Computed values

HSE06 on r2SCAN geometries run on cubic SrTiO3 (Pm-3m) with Ta on 12.5% of the Ti sites (2.1×10²¹ cm⁻³), periodic array of neutral dopants, at the undoped r2SCAN lattice, no spin-orbit coupling (remark: not checked against measurements; forms that distort the whole host were lower) finished: EF − EC (undoped host with the same number of electrons in jellium) = 0.262 eV
rev-vdW-DF2 run on surface dissociation step HCHO* + * → HCO* + H* on Al/Ru-terminated RuAl(110) (remark: not checked against measurements) finished: reaction energy relative to isolated adsorbed species, without coadsorbate interactions = -0.55 eV